DFT results

With r2SCAN+D3(BJ), we obtain for monoclinic Sn₂Ti₂SSe₇ (Cm, #8) a density of states N(E) averaged over approximately EF ± 0.4 eV of 0.261 states/eV per atom. Calculations on a Pt dopant on a Pd site (9-fold site) in orthorhombic Pd₃Te₂ (Cmcm, #63) (x_Pt = 5.56%) with PBEsol yield a density of states N(E) averaged over approximately EF ± 0.4 eV of 0.531 states/eV per atom.